Simulation summary

compound; case; method; remark; shortest Si–Ni bond length [Å]; max. Si-Ni bond distance [Å]; Si–Si bond length [Å]; surface–adsorbate Si–O bond length [Å]
pristine (010) facet of Pnma NiSi (smallest lattice constant b); "surface Si atom (bonded to 4 Ni and Si, and to O of the adsorbate; level with the adsorbate-free surface's top heavy atom) beside intact adsorbed tBuOH, adsorbed at an areal density of 0.89/nm²"; r2SCAN+rVV10; "the thin slab distorts; the surface is metastable, as it has a lower form"; 2.23; 2.41; 2.46; 1.83